DFT results

formula & symmetry & system & functional & cohesive energy [eV per atom] \\
\hline
Ba$_2$HgS$_5$ & Pnma & - & DFT (r2SCAN) & 3.78 \\
ilmenite (FeTiO$_3$) & - & - & DFT (r2SCAN) & 6.12 \\
L12 ScPt3 & Pm-3m & - & DFT (r2SCAN) & 6.37 \\
AlOCl & Pmmn & r2SCAN+rVV10 optimized structure & AFQMC & 5.24 \\